Computed values

| crystal | case | method | remark | contribution of the assigned motion to the band [%] |
|---|---|---|---|---|
| β-Si3N4(0001) with 6.0 NH2 and 6.0 NH per nm² | band of the bend of NH bonded to Hf and Si (one mode per cell) at the reacting site after the step N-H* + Hf(NEtMe)4 → N-Hf(NEtMe)3* + HNEtMe, 1.5 nm² cell | r2SCAN+rVV10 | the product may have lower forms | 60 |
| α-cristobalite SiO$_2$(101) with a single-silanol density of 4.9 nm⁻² | band of the twist of CH2 bonded to C and Si (mixed with the rock of CH3 bonded to C; the higher in wavenumber of 2 such; one mode per cell) at the reacting site after the step O-H* + Si(nPr)(OMe)3 → O-Si(nPr)(OMe)2* + MeOH, computational cell 1.6 nm² in area | r2SCAN+rVV10 | the product may have lower forms | 42 |
| HfO$_2$($\bar{1}$11) (monoclinic, hydroxylated, terminal OH 2.3/nm², bridging OH 2.3/nm²) | band of the bend of OH bonded to two Hf (the higher in wavenumber of 2 such; one mode per cell) at the reacting site after the step O-H* + SiMe3Cl → O-SiMe3* + HCl, computational cell 1.3 nm² in area | r2SCAN+rVV10 | the product may have lower forms | 73 |
| otherwise hydrogen-saturated 2×1 silicon (001) surface | band of the wag of GeH2 bonded to two Si (mixed with the twist of GeH2 bonded to two Si; one mode per cell) at the reacting site before the step Cl* + H* → HCl(g) (with one atom from each of two neighbouring top atoms that aren't dimerised (GeH-Cl and GeH-H); each site atom also has an outer H), computational cell 2.4 nm² in area | r2SCAN+rVV10 | - | 72 |
| Al$_2$O$_3$(0001) (α phase, bare surface) | band of the Al-O stretch of O bonded to two Al and Hf (mixed with the skeletal bend at Al bonded to six O; one mode per cell) at the reacting site after the step HfCl4 → HfCl3* + Cl*, computational cell 1.4 nm² in area | r2SCAN+rVV10 | the product may have lower forms; less sure, as it couples to atoms that were held | 45 |